First-principles data

orthorhombic BaGd3NO4 [Cmc21] by PBE => magnetic moment 0.00 μB per atom
cubic ZrH3 (zirconium trihydride) [Pm-3n] by PBEsol => magnetic moment 0.00 μB per atom
orthorhombic HfPdSi [Pnma] by PBE => magnetic moment 0.00 μB per atom
Cs3Au(CN)2 [P-3m1] by r2SCAN => magnetic moment 0.00 μB per atom